DFT results

## single Sb adatom on a free-standing pristine 1T-TiS2 monolayer
r²SCAN+rVV10 results
remark: not checked against measurements; assumes that the spin changes freely
barrier to pass through the sheet from where it lands: 3.29 eV

## aqueous scission of the indium–oxygen bond in In(OH)F(H2O)-OIn(OH)2(H2O) (a molecular model for In2O3) by HF in the presence of H3O⁺, 3 further explicit waters, etchant at 1 mol/L, its parts already together, a path on which the metal first binds the new group
PBE0-D3(BJ)/SMD//B3LYP-D4 results
remark: this method missed its lab check; the change with temperature is unreliable; the metal has fewer neighbors than in many solids, so may react far more easily than its film; the metal may hold too few waters; ωB97M-V's barriers on metals are below measured ones; forms with a further bridge, which can be much lower, were left out
log10 of the Eyring rate per bond in s⁻¹ (80 °C, 1 mol/L of preassociated etchant): 6.8

## first intermediate in the aqueous cleavage of the Y-O bond of Y(OH)2(H2O)-OSi(OH)3 (a cluster model of a silicate of Y) by F⁻, 3 further explicit waters, etchant at 1 mol/L, a path on which the metal first binds the new group; at this point: with the bond whole and a new group other than water on the metal
ωB97M-V/SMD//B3LYP-D4 results
Y-O Wiberg bond order (bond to the leaving group): 0.41
intrinsic atomic orbital charge on the central Y: 1.41 e
intrinsic atomic orbital charge on the leaving O: -1.04 e
Y-F Wiberg bond order (new bond): 0.59

## the aqueous oxidation of the Si-Si bond of SiH(SiH3)F-SiH3 (a cluster model of silicon) by HO2⁻, 3 further explicit waters, etchant at 1 mol/L, multistep oxidation
r²SCAN-D4/SMD//B3LYP-D4 results
remark: this method missed its lab check; no saddle was found, so a constrained structure stands in for it
Gibbs energy of the first transition state relative to the separated reactants (Si-O forms, 25 °C): 19.7 kJ/mol

## c-ZrO2 (111) slab in vacuum (Fm-3m, 5 cation layers), at -3% biaxial strain, bare, held to its symmetry
r²SCAN+rVV10 results
remark: not checked against measurements; keeps its phase only while its symmetry is held
effective coordination number in cation layer 1 (counted from the surface, mean of both faces): 7.0
effective coordination number in cation layer 2 (counted from the surface, mean of both faces): 7.9
effective coordination number in cation layer 3 (counted from the surface, mean of both faces): 7.9

## the gas-phase dissociative electron attachment e⁻ + PdO(OH) → Pd(OH)⁻ + O
PBE0-D3(BJ)//ωB97X-D3(BJ) results
remark: not checked against measurements
thermochemical threshold energy at 0 K: 1.60 eV

## F-43m InP host with silicon incorporated at 3.12% of the indium lattice positions (6.1×10²⁰ cm⁻³), periodic array of neutral dopants, at the undoped r2SCAN+rVV10 lattice, no spin-orbit coupling
r²SCAN results
remark: the same calculation in HSE06 missed its lab check; the Fermi level is uncertain; the sampled k-points may miss some valleys
Fermi level above the valence band edge: 1.940 eV
rise of the absorption edge: 0.939 eV

## SiBrI adsorbed on Si-terminated hexagonal MoSi2(10-11)
rev-vdW-DF2 results
remark: this method missed its lab check; the surface itself rearranges; some starts fell apart, so it may be short-lived
formation energy (against HBr(g), SiH4(g), HI(g) and H2(g)): -2.78 eV

## an isolated pair of neutral Ni and As atoms, lowest electronic state found, spin-unrestricted
scalar-relativistic MP2 results
remark: unlike r2SCAN's
net number of unpaired spins (1.3 Å apart): 1

## In_Se point defect in suspended monolayer InSe
rev-vdW-DF2 results
remark: not checked against measurements
formation energy when neutral (from solid In and solid Se): 2.59 eV
formation energy when neutral (In-rich): 1.70 eV
formation energy when neutral (Se-rich): 3.48 eV

## interstitial O in amorphous In-Zn oxide (In:Zn = 1:1), at a site where it rests at charge 0 as a peroxide ion, with O bonded to In at 2.16 Å, In at 2.16 Å, and O bonded to Zn at 2.01 Å, In at 2.23 Å, Fermi level at the conduction band minimum, against ½O2
DD-PBE0 results
remark: a learned potential made the glass; not checked against measurements, and a related check on crystals missed; one site in one model
formation energy (charge 0): 0.66 eV
formation energy (charge -2): -0.93 eV

## gas-phase DI channel e⁻ + MoH2 → 2e⁻ + MoH⁺ + H
ωB97M-V//ωB97X-D3(BJ) results
remark: not checked against measurements
thermochemical threshold energy at 0 K: 9.92 eV

## β-Si3N4(0001) with surface densities of 6.0 nm⁻² for NH2 and 6.0 nm⁻² for NH, band of the bend of NH bonded to two Si (the 2nd highest in wavenumber of 4 such; one mode per cell) at the reacting site after the step N-H* + Si(nPr)Cl3 → N-Si(nPr)Cl2* + HCl, 1.5 nm² cell
GGA-PBEsol results
remark: such values missed their lab check in r2SCAN+rVV10; the product may have lower forms
harmonic wavenumber: 1190 cm-1

## non-crystalline SiO2 with 4.1 surface OH groups per square nanometer, reaction O-H* + MoO2Cl2 → O-MoO2Cl* + HCl at a full inhibitor layer of butyl(dimethylamino)dimethylsilane (bound by SiMe2(nBu)(NMe2) + H* → SiC6H15* + C2H7N; 2.1 per nm²), less one molecule per cell,, 1.45 nm² cell
optB88-vdW//r²SCAN+rVV10 results
remark: not checked against measurements; one patch of a glass that a learned potential made; the slab has a lower form
transition-state energy (relative to the separated reactants): 0.00 eV
activation barrier (from the adsorbed state): 0.74 eV
reaction energy (from the separated reactants to the adsorbed products): -0.53 eV
reaction energy (from the separated reactants to the separated products): -0.10 eV

## w-CoO(0001) with a bridging OH density of 5.7 × 10¹⁴ cm⁻² (Co native oxide model), reaction [C6H6N]* + Ru(EtCp)2 → EtCp* + [C6H6N]Ru(EtCp) (Ru(EtCp)2 = bis(ethylcyclopentadienyl)ruthenium) at a full inhibitor layer of aniline (bound by aniline + OH* → C6H6N* + H2O; 3.6 per nm²), less one molecule per cell,, 1.40 nm² cell
optB88-vdW//r²SCAN+rVV10 results
remark: not checked against measurements; this method nearly closes the oxide's gap
reaction energy (from the separated reactants to the separated products): 2.79 eV

## free-standing (100) slab of polar orthorhombic (Pca21) HfO2 with 6 cation layers, polar axis c, with 1 HCl taken up on each face per 25 Å² cell
r²SCAN+rVV10 results
remark: not checked against measurements
effective coordination number in cation layer 1 (counted from the surface, mean of both faces): 6.1
effective coordination number in cation layer 2 (counted from the surface, mean of both faces): 6.6
effective coordination number in cation layer 3 (counted from the surface, mean of both faces): 6.7